formula; method; remark; Gibbs energy of reaction at 100 °C and 1 bar [kJ/mol]; Gibbs energy of reaction at 200 °C and 1 bar [kJ/mol]; Gibbs energy of reaction at 300 °C and 1 bar [kJ/mol]; Gibbs energy of reaction at 400 °C and 1 bar [kJ/mol]
gas-phase ligand exchange Al(CH3CH(CH3)O)(CH3)2 + Zn(C2H5)2 → Al(CH3CH(CH3)O)(C2H5)(CH3) + Zn(C2H5)(CH3); ωB97M-V//ωB97X-D3(BJ); not checked against measurements; 0.3; 1.1; 1.8; 2.6